tetragonal RuS (space group P4/nmm), sheet, 1 layer / r2SCAN+D3(BJ) / average nearest-neighbour interatomic distance: 2.291 angstrom / vertical distance between the top and bottom atoms: 2.476 angstrom / cell parameter a: 3.855 angstrom
monoclinic ZrVO4 (space group C2/m) / DFT (r2SCAN) / formation energy: -3.13 eV per atom
monoclinic HfTaS2Se2 (space group C2/m) / MS0 / N(E) within ~0.2 eV of EF: 0.364 states/eV per atom
(100)-oriented tetragonal TiWCu surface (space group P4/nmm), 7.8 Å film / DFT (LDA) / work function: 4.15 eV
hexagonal Y3Sc3RhPbSi (space group P-6) / hybrid DFT (HSE06) (remark: doubtful: it includes the strain energy of another functional's geometry) / formation energy: -0.73 eV per atom
orthorhombic CsGdMnSe3 (space group Cmcm), Sb_Se (next to 2 Mn), 1 in 18 / DFT (r2SCAN) (remark: not the ground state; doubtful) / energy of substitution: 2.86 eV
(100)-oriented tetragonal Au2Cu2Sn surface (space group P4/mbm), 10.4 Å film / DFT (LDA) / N(E) within ~0.2 eV of EF: 0.305 states/eV per atom
trigonal Ta2NbWS8 (space group P3m1), Vac_S^{0} (site 8 of 8), 48-atom cell / hybrid DFT (HSE06) (remark: doubtful: the cells may differ in a second way, such as a distortion that only some of them made, so their differences needn't come from the stated change) / N(E) within ~0.4 eV of EF: 0.398 states/eV per atom
MgYNiCu (space group F-43m), neutral Mg-on-Cu antisite, 32-atom cell, from the pure elements / hybrid DFT (HSE06) (remark: doubtful: it includes the strain energy of another functional's geometry) / defect formation enthalpy ΔHf: 0.73 eV
tetragonal LuFe4Al8 (space group I4/mmm), Al_Fe^{0}, 26-atom cell, from the pure elements / PET-OMat-S (machine-learned potential) / defect formation enthalpy ΔHf: 0.78 eV
monoclinic TiSb3P (space group Pm) / DFT (PBEsol) / formation energy: -0.14 eV per atom
Al4N2PAs (space group P3m1), (11-20) surface, 7.0 Å film / hybrid DFT (HSE06) / ionisation energy: 5.52 eV
LaGe2TaO8 (space group I-4), Ba substituting for La, 1 in 4 / HISS (remark: doubtful: the run may have ended in a false, metastable or unconverged electronic or spin state) / calculated largest energy gap near the Fermi level: 3.657 eV / calculated energy separation between the highest filled and lowest empty states: 0.000 eV
TiVO4 (space group P21/m), (010) surface, 3.7 Å film / HISS / maximum atom-resolved spin moment: 0.794 μB
rhombohedral In7GaSe8 (space group R3m), sheet, 2 layers / rMS-RPBEl (remark: doubtful) / EA: 4.29 eV
Ni3Sn (space group P63/mmc), (10-10) surface, 13.6 Å film / DFT (r2SCAN) / average nearest-neighbour interatomic distance: 2.499 angstrom / vertical distance between the film's topmost and bottommost nuclei: 12.18 angstrom / min. internuclear distance: 2.382 angstrom